Formula; Symmetry; System; Method; Remark; Result
Ru; No. 194; (Vac(Ru) + N(i)) complex; RPBE; not checked against measurements; formation energy relative to that of N's most stable site 1.42 eV
Al3Cu2; No. 164; point defect N(i), with one Cu atom displaced off-site; GGA-PBEsol; "not checked against measurements; a lower pair with a displaced host atom isn't counted"; "formation energy relative to that of N's most stable site (extreme Cu-rich limit, where a native defect costs no energy) 0.00 eV; formation energy relative to that of N's most stable site (extreme Al-rich limit, where a native defect costs no energy) 0.31 eV; formation energy relative to that of N's most stable site (chemical potentials midway between their two extremes) 0.11 eV"
ZrSi2; No. 63; (Vac(Zr) + N(i)) complex; RPBE; not checked against measurements; "formation energy relative to that of N's most stable site (extreme Zr-rich limit, where a native defect costs no energy) 2.44 eV; formation energy relative to that of N's most stable site (extreme Si-rich limit, where a native defect costs no energy) 0.00 eV; formation energy relative to that of N's most stable site (chemical potentials midway between their two extremes) 0.22 eV"
TiSi2; Cmcm; interstitial N next to a vacancy of Si, vacancy on the 4c Si site whose nearest neighbor is Si at 2.38 Å; RPBE; not checked against measurements; "formation energy relative to that of N's most stable site (extreme Ti-rich limit, where a native defect costs no energy) 0.00 eV; formation energy relative to that of N's most stable site (extreme Si-rich limit, where a native defect costs no energy) 1.34 eV; formation energy relative to that of N's most stable site (chemical potentials midway between their two extremes) 0.00 eV"
ZrAl3; No. 221; (Vac(Al) + N(i)) complex; r2SCAN meta-GGA; not checked against measurements; "formation energy relative to that of N's most stable site (extreme Al-rich limit, where a native defect costs no energy) 0.69 eV; formation energy relative to that of N's most stable site (extreme Zr-rich limit, where a native defect costs no energy) 0.00 eV; formation energy relative to that of N's most stable site (chemical potentials midway between their two extremes) 0.09 eV"